Computed values

At the r²SCAN level, Sc$_6$CuAuIn$_4$ (I4/mmm) ((001) plane strained biaxially by +3%, remaining dimensions unchanged) shows a min. optical phonon freq. at Γ (imag. as negative) of -45.67 cm⁻¹.